Formula & Symmetry & Case & Method & Remark & Result \\
\hline
a-InZnO (In:Zn = 2:1) & - & In atom (neighbours O at 2.09, 2.11, 2.11, 2.16 and 2.36 Å; H at 1.98 Å; nearest metal Zn at 3.31 Å; 1.95 Å from the defect) at an O vacancy holding one H (charge +1; as H on metal; the missing O was bonded to 3 In and 1 Zn; nearest metals In at 1.9 Å, In at 2.3 Å, In at 2.3 Å, Zn at 2.7 Å and In at 3.3 Å) & HSE06 ΔSCF on r²SCAN geometries & not checked against measurements; a learned potential made the glass; without the cell's charged background, about 0.2 eV higher per unit of positive charge & In 3d XPS binding energy shift vs. the mean over In atoms in the defect-free film -0.36 eV \\
Li-Ta co-doped h-BN-like GaN (4.17% Li, 4.17% Ta of cation sites), constrained to be planar & - & fully relaxed Ga44Li2Ta2N48 supercell, one special quasi-random structure & r²SCAN+rVV10 & not checked against measurements & energy relative to the wurtzite phase 384.6 meV per formula unit \\
a-InZnO (In:Zn = 5:1) & - & O atom (neighbours In at 2.10 Å (which has 6 O), In at 2.15 Å (5 O), In at 2.29 Å (5 O), In at 2.42 Å (6 O)), pristine structure from quench run 5, 1 eV line broadening, absolute energy scale set by the measured peak of ZnO & r²SCAN with a full core hole & such values missed their lab check; a learned potential made the glass & oxygen K-edge XAS onset (0.25 Mb cross-section threshold) 531.36 eV; center of mass of the O K-edge XAS spectrum between 528 and 548 eV 538.10 eV; O K-edge NEXAFS peak position (1st of 3) 533.2 eV; O K-edge NEXAFS peak energy (2nd peak out of 3) 539.6 eV; O K-edge XANES peak position (peak 3 of 3) 546.5 eV \\
tetragonal SrTiO3 & I4/mcm & Os on Ti's site, charge +3, spin 1/2, about C1 symmetry, nucleus: O with 1 Os at 1.82 Å, 1 Ti at 2.22 Å and 2 Sr at 2.77 to 2.82 Å, 1.82 Å from the atom with the most spin & HSE & some of the distortion may be the host's own & ¹⁷O A-tensor eigenvalue of smallest magnitude -2.48 MHz; oxygen-17 hyperfine interaction tensor eigenvalue with the middle absolute value 4.36 MHz; largest-magnitude principal value of the ¹⁷O hyperfine tensor 4.64 MHz; core-polarisation term of the isotropic ¹⁷O HFCC -4.22 MHz \\
beta-silicon nitride & - & vanadium replacing Si, charge 0, spin 1/2, about Cs symmetry, nucleus: Si with 4 N at 1.72 to 1.74 Å, 3.05 Å from the atom with the most spin, mean of 2 alike & r²SCAN on HSE06 geometries & - & net spin within the atom's Voronoi cell 0.006 electrons \\
bilayer of GaSe-type Ga2SeTe (Te-Ga-Ga-Se from the bottom) on GaSe-type Ga2SeTe (Se-Ga-Ga-Te from the bottom) in AbbA AccA stacking & - & atomic planes listed from the bottom, A/B/C for anions and a/b/c for cations & HSE06-D3(BJ) on r²SCAN+rVV10 geometries & not checked against measurements; sensitive to the layer spacing, which this method didn't relax & energy vs. the AbbA BaaB stacking 138.13 meV per unit cell \\
Ge(110), with one H on each top Ge atom & - & etch step (*Ge)(*GeH)2Ge(OH) + H2O(g) + NH3(g) → (*Ge)(*GeH)Ge(OH)2 + *GeH2 + NH3(g) (H2O breaking the Ge-Ge chain bond, with NH3 as the proton's relay), 1.36 nm² cell & r²SCAN+rVV10 & - & interatomic distance between the newly bonded Ge and O atoms in the product 1.80 Å; interatomic distance between the newly bonded Ge and H atoms in the product 1.53 Å \\
Ag substituting for Pd in amorphous Pd80Si20 & - & mean across local environments, one per site & r²SCAN & this method missed its lab check; a learned potential made the glass; some hops differ from the host atom's; only 2 sites gave a value; sites were chosen for an easy hop of the host's atom & difference in vacancy-mediated diffusion activation energy from Pd self-diffusion, taken as barrier difference less vacancy binding energy -0.20 eV \\
reaction AlH2(Cp)* → AlH2* + (Cp)* on Al-terminated NiAl(100) & - & - & rev-vdW-DF2 & this method puts whole depositions too far uphill; an adsorbate's ring lies on the surface, and has nearly left its metal & ΔE_rxn (species adsorbed separately) -0.41 eV \\
AlN (0001) bearing three F atoms for each four Al atoms of the top layer & - & recoil ejection of AlF from the surface, outward-normal kick to the whole AlF group incl. shared ligands, 3 Al-N and 1 F-Al bonds to the surface, Al 1.81 Å below the highest atom, 1.00 nm² cell, 0 K, one trajectory, 13.7 eV recoil & r²SCAN molecular dynamics & - & potential energy change ΔV at 104.63 fs along the trajectory 10.49 eV; potential energy change ΔV at 127.31 fs along the trajectory 9.82 eV; potential energy change ΔV at 163.78 fs along the trajectory 10.47 eV \\
Si(OEt)4 adsorbed on hydroxylated wurtzite ZnO(0001), with 5.6 bridging OH per nm² & - & coverage 0.92 per nm², intact & RPBE-D3//r²SCAN+rVV10 & not checked against measurements; the slab has an unscreened polarization field; a bond of the surface opens & E_slab+ads − E_slab − E_ads,free -2.02 eV \\
alpha-quartz silicon dioxide & P3_221, #154 & P replacing O & G₀W₀@r²SCAN + r²SCAN relaxation energies & an unsure finite-size correction; the carriers may be the host's own; a charge may not be stable; the host's gap may be too narrow; not converged with the cell's size; not checked against measurements & (3+/4+) thermodynamic transition level above the valence band edge 0.94 eV \\
non-crystalline InGaZnO4 formed by cooling at 3 kelvin per picosecond & - & O atom (neighbours Ga at 1.93 Å (which has 5 O), Ga at 1.99 Å (5 O), In at 2.26 Å (6 O), In at 2.27 Å (6 O); 1.67 Å from the defect) at an O vacancy (charge +2; the missing O was bonded to 3 Ga; nearest metals Ga at 1.6 Å, Ga at 2.1 Å, Ga at 2.7 Å, Ga at 2.7 Å and In at 3.2 Å), 1 eV smearing, energy calibration from the experimental ZnO peak position & r²SCAN with a full core hole & not checked against measurements; a learned potential made the glass; includes a lasting rearrangement of the glass & cross section at the 1st of 2 maxima in the O K-edge NEXAFS spectrum 1.31 Mb; maximum cross-section σ_max of O K-edge absorption peak 2 of 2 0.87 Mb \\
W-O bond breaking by H2PO4⁻(aq) in WO3 modeled as a WO2(OH)-OWO2OH cluster & - & microsolvated by 3 extra waters, 1 mol/L etchant, metal binds the entering ligand first & LC-ωPBE-D3(BJ)/SMD//B3LYP-D4 & this method missed its lab check; the metal has fewer neighbors than in many solids, so may react far more easily than its film; the metal may hold too few waters; ωB97M-V's barriers on metals are below measured ones; forms with a further bridge, which can be much lower, were left out & log10 of the pseudo-first-order Eyring rate constant per bond in s⁻¹ at 25 °C and 1 mol/L etchant 5.6 \\
3C-gallium(III) phosphide & - & Sn replacing P, charge 0, spin 1/2, about C1 symmetry, nucleus: P with 4 Ga at 2.33 to 2.37 Å, 3.97 Å from the atom with the most spin & r²SCAN on HSE06 geometries & the isotropic part lacks core polarization & isotropic ³¹P hyperfine coupling constant 31.4 MHz; axial hyperfine parameter b of phosphorus-31 (with A∥ = a + 2b) 13.2 MHz \\
β-gallia & - & In–Zr complex (In_Ga–Zr_Ga), charge +1, on the Ga site with 6 O at 1.94 to 2.07 Å, atom: In with 6 O at 2.06 to 2.23 Å, part of the defect & HSE06 ΔSCF on r²SCAN geometries & such values missed their lab check, which had only other elements & ΔE_B(In 3d) relative to In_Ga (q = 0) 0.42 eV \\
aluminium phosphide & F-43m, #216 & (111)[-1-12] shear loading, all other σ_ij = 0 & r²SCAN & past the first instability in r2SCAN & lowest vibrational frequency of a small supercell strained 28% in shear (rigid translations removed, imaginary shown as negative) 2.00 THz; lowest vibrational frequency of a small supercell strained 31.5% in shear (rigid translations removed, imaginary shown as negative) -0.65 THz \\
molecular O2 trapped interstitially in an amorphous In/Ga/Zn oxide, In:Ga:Zn = 1:1:2 & - & at a site beside a void where it rests at charge 0 as a triplet O2 molecule, with O bonded to Zn at 2.38 Å, Zn at 2.41 Å, and O bonded to no metal, Fermi level at the conduction band minimum, against O2 gas & HSE & a learned potential made the glass; not checked against measurements, and a related check on crystals missed; without dispersion; one site in one model & formation energy in charge state 0 1.80 eV; formation energy in charge state -1 1.18 eV; formation energy in charge state -2 0.41 eV \\
anatase-based superlattice with TiO2 and SiO2 layers parallel to the (100) plane & - & 2/2 superlattice, fully relaxed, space group P2/m, axes of the ideal anatase cell & GGA-PBEsol & the same calculation in r2SCAN+rVV10 missed its lab check & soft-mode frequency ω_s in the a direction 400 cm⁻¹; soft-mode frequency ω_s in the b direction 268 cm⁻¹; soft-mode wavenumber along c 315 cm⁻¹; soft-mode share of the a-axis lattice permittivity 0.23; fraction of the b-axis ionic permittivity due to the soft mode 0.11; relative weight of the soft mode in the phonon part of the permittivity (E ∥ c) 0.19 \\
Br-doped ZnTe (F-43m, 5.6×10²⁰ cm⁻³, 3.12% of Te sites substituted) & - & periodically arranged neutral impurities, cell dimensions from r2SCAN+rVV10 for the undoped crystal, no spin-orbit interaction & r²SCAN & not checked against measurements & conduction band edge shift ΔE_c on doping (lowest split level) -0.209 eV; Bloch spectral weight of the lowest-lying level of the split CB edge 75 %; shift of the second-lowest split CBM level upon doping 0.185 eV; spectral weight (split conduction band edge, 2nd-lowest level) 22 % \\
rutile (titania) & - & vanadium replacing Ti, charge -1, S = 1, approximately D2h symmetry & r²SCAN on HSE06 geometries & - & net spin magnetization summed over all O sites 0.06 electrons; net spin magnetization summed over all Ti sites 0.23 electrons; net spin magnetization summed over all V sites 1.71 electrons \\
HfS2 (P-3m1) with Nb replacing 11.1% of the Hf atoms, i.e. 1.7×10²¹ Nb atoms per cm³ & - & bulk layered material, ordered neutral dopants, lattice constants fixed at pristine r2SCAN+rVV10 values, SOC neglected & LAK on r²SCAN+rVV10 geometries & not checked against measurements; its carriers are neither clearly free nor bound & magnetic moment per impurity atom 1 Bohr magnetons; magnetisation projected onto the Nb atom 0.65 Bohr magnetons; magnetic moment on the nearest neighbors of Nb -0.01 Bohr magnetons \\
amorphous 1:4:1 indium-gallium-zinc oxide & - & Ga atom (bonded to 4 O; 4.00 Å from the defect) at an O vacancy holding one H (charge +1; as H on metal; the missing O was bonded to 1 In, 1 Ga and 2 Zn; nearest metals Zn at 1.9 Å, Zn at 1.9 Å, In at 2.2 Å, Ga at 2.5 Å and Ga at 3.6 Å) & LAK on r²SCAN geometries & such values missed their lab check; a learned potential made the glass & ⁷¹Ga quadrupolar coupling constant C_Q 7.8 MHz \\
the reaction H2O* → OH* + H* on Ir(111) precovered with 3.1 acac per nm² & - & 1.61 nm² cell, acac: acetylacetonate & optB88-vdW//rev-vdW-DF2 & the same calculation in rev-vdW-DF2 missed its lab check on clean surfaces' barriers; the layer rearranges into a lower form than its reference; the layer has a lower arrangement that the search missed; the barrier may be too high, as the path starts above the reactants' lowest state; counts from the reactant's rearranged layer; the top may be too high, as its layer is in a higher form than the reactant's; the search may have missed a lower arrangement of the layer & E_a from the adsorbed reactant 0.96 eV \\
interstitial O near the Al2O3/Si(001) interface & - & 5.2 Å into the amorphous Al2O3 from interface 2, the lower (001) face of Si against Al2O3, bonded to 2 Al + 1 O at charge 0, bonded to 3 Al at charge -2 & HSE & one site in one model; its depth differs with its charge & total spin magnetic moment (q = -2) 0.00 Bohr magnetons; shortest bond length of the O atom, to Al, charge state -2 1.777 Å; partial charge of the oxygen atom from intrinsic atomic orbitals, charge state -2 -0.90 e \\
tungsten mononitride & Pm-3m, #221 & diffusion of interstitial Nb & PBEsol on r²SCAN geometries & not checked against measurements; a lower path may be missing & migration energy along [001] 7.04 eV; upper bound on the barrier to 3D long-range migration, E_m 7.68 eV; transition-state solution energy of Nb, highest saddle, vs. elemental bulk Nb 5.93 eV \\
Ta(CH3)3(NH2)Cl2* → Ta(CH3)2(NH2)Cl2* + CH3* on the N-terminated ε-TaN(10-11) surface & - & - & optB88-vdW//rev-vdW-DF2 & this method puts whole depositions too far uphill; a bond is so stretched that an adsorbate may be little more than its pieces; a pose with a barely broken bond is lower & ΔE_rxn (species adsorbed separately) -2.06 eV \\
bare monoclinic ZrO2(-111) & - & C atom (bonded to 3 H and Ga, and to Zr of the surface) of intact adsorbed GaMe3, coverage 0.75 per nm² & HSE06 ΔSCF on r²SCAN+rVV10 geometries & its lab check passed, but had no case like this & C 1s core ionization energy (relative to the vacuum level of the surface with no adsorbate, calibrated using one experimental peak) 288.58 eV \\
TaBr5* on Al-terminated Al3Ta(110) precovered by C2H5* at 5.0 nm⁻² & - & supercell area of 1.4 nm² & r²SCAN+rVV10//rev-vdW-DF2 & the same calculation in rev-vdW-DF2 missed its lab check on clean surfaces & chemisorption or physisorption energy (negative if bound) -0.57 eV \\
Hf2Si2O5N2 in the amorphous state & - & reaction Si-O + NH3 → Si-NH2 + H-O of one molecule with one Si-O bond, one Si–O site (1.59 Å) chosen for a low transition state, Si attacked and bonded to 3 O and 1 N, O leaving and bonded to 1 Si and 1 Hf at 132° to the bond & rev-vdW-DF2 on r²SCAN+rVV10 geometries & the same calculation in r2SCAN+rVV10 missed its lab check on reaction energies; a learned potential made the glass; other bonds change too; the search is unsure in glasses with a metal & energy of the product minus that of the free molecule plus the empty glass 0.23 eV \\
elementary step AlF2* → AlF* + F* at the Al/Ru-terminated (110) surface of RuAl & - & - & rev-vdW-DF2 & - & Al-F separation at the saddle point for the dissociating bond 2.72 Å; absolute value of the transition-state imaginary frequency, frozen slab 104 cm⁻¹; transition-state net Bader charge of the adsorbate 0.10 e; zero-point energy contribution to the forward activation barrier -0.02 eV \\
gas-phase dissociation NbF4(OtBu)⁻ → NbF3(OtBu)⁻ + F & - & - & ωB97M-V//ωB97X-D3(BJ) & not checked against measurements & energy of dissociation at 0 K 5.63 eV \\